[r2SCAN meta-GGA] Si: silicon with 1 C, 1 O and 2 Si added, structure af7629: ΔE vs. initial structure = -1.28 eV
[r2SCAN meta-GGA] Dy5Pd2Sb (space group I4/mcm): ρ = 9.43 g/cm3, energy relative to competing phases = 4 meV/atom, total DOS at the Fermi energy = 0.64 per eV per atom
[r2SCAN meta-GGA] Tl2SnO3 (space group Cmcm): ρ = 8.40 g/cm3, energy relative to competing phases = 110 meV/atom, cohesive energy Ec = 3.84 eV per atom
[r2SCAN meta-GGA] WSb2O6 (space group P21/c): ΔEf = -1.82 eV per atom
[r2SCAN meta-GGA] Ta6CN2 (11-21) surface (space group P-31m): E_surf = 2.73 J/m²
[r2SCAN+rVV10] Ca2Mg2CuP3 (space group P63/mmc): net magnetization = 0.00 Bohr magnetons per atom
[VASP (PBEsol with hybrid band edges)] GaAs–AlAs mixed crystal with 35% AlAs and Be impurities at a density of 10^18.1 cm⁻³ (growth conditions: 600 °C, anion share 0.42): log₁₀ of the valence-band hole concentration in cm⁻³ = 17.97, EA − EV = 0.0373 eV, log10(compensating charge concentration [cm^-3]) = 14.12, dopant chemical potential relative to saturation = -0.231 eV
[r2SCAN meta-GGA] TbFe2Si2 (space group I4/mmm), spin-paired calculation: V/N = 14.8 A^3/atom